DFT results

Calculations on ZrSnTe (P4/nmm, No. 129) with LDA (remark: doubtful) yield a DOS within ~0.4 eV of E_F of 0.271 states/eV per atom. With PBEsol, we obtain for a silver dopant on a palladium site (Ag_Pd) (site 2 of 3) in NiPd (P4mm, No. 99) (Ag doping level: 8.33%) a DOS within ~0.4 eV of E_F of 1.419 states/eV per atom, a net magnetic moment of the simulation cell (spin only) of 11.05 Bohr magnetons and a maximum atom-resolved spin moment of 0.735 Bohr magnetons. With PBE, we obtain for a gallium dopant on an aluminum site (Ga_Al) in Co2AlSi2 (P-3m1, No. 164) (1 in every 6 substituted) a DOS within ~0.4 eV of E_F of 0.333 states/eV per atom. With PBEsol, we obtain for a zirconium dopant on a tungsten site (Zr_W) (next to 4 Mo and 4 W) in ordered W0.5Mo0.5 (Pmmm, No. 47) (Zr doping level: 12.5%) a DOS within ~0.4 eV of E_F of 0.507 states/eV per atom. Calculations on vulcanite copper monotelluride with PBE+D3 yield a DOS within ~0.4 eV of E_F of 0.370 states/eV per atom. With PBE+D3(BJ), we obtain for Ba2CaPbO (P4/mmm, No. 123) a DOS within ~0.4 eV of E_F of 0.245 states/eV per atom, a modulus of rigidity (Hill average) of 27.12 GPa, a Hill-averaged Young's modulus of 66.35 GPa and a highest Γ-point phonon frequency of the simulation cell of 229.3 cm⁻¹. With LDA, we obtain for GeAlAsSe (P4/mmm) a DOS within ~0.4 eV of E_F of 0.229 states/eV per atom. With r2SCAN, we obtain for VNbO4 (Imm2, No. 44) a DOS within ~0.4 eV of E_F of 0.094 states/eV per atom, a near-E_F spin polarization of 83.84 % and a maximum atom-resolved spin moment of 1.276 Bohr magnetons.